DFT results

NbW3Mo2 (space group P4/mmm, tetragonal), V_{W}^0 (next to 4 Mo and 4 W), supercell size: 24 atoms; optB88-vdW; density of states within about 0.4 eV of the Fermi level 0.677 states/eV per atom